Computed values

We ran MACE-MPA-0 (machine-learned potential) on Pd2NiIn4 [R-3m] and found that its G_Hill is 15.79 GPa, its Young's modulus (Voigt–Reuss–Hill average) is 44.06 GPa, its elastic tensor component C11 is 80.83 GPa, its elastic tensor component C12 is 64.30 GPa, its elastic tensor component C13 is 61.23 GPa and its elastic tensor component C33 is 94.51 GPa. We ran WC on Ta2V3Mn intermetallic [R-3m] and found that its DOS within ~0.2 eV of EF is 0.471 states/eV per atom. We ran vdW-DF-cx on Ta2Nb intermetallic [I4/mmm] and found that its DOS within ~0.2 eV of EF is 1.353 states/eV per atom and its mean Fermi velocity ⟨vF⟩ is 5.022 10⁵ m/s. When CsAcSSe [R3m] is calculated with GGA-PBEsol (remark: without LO-TO splitting), the top zone-centre optical mode is 200 1/cm.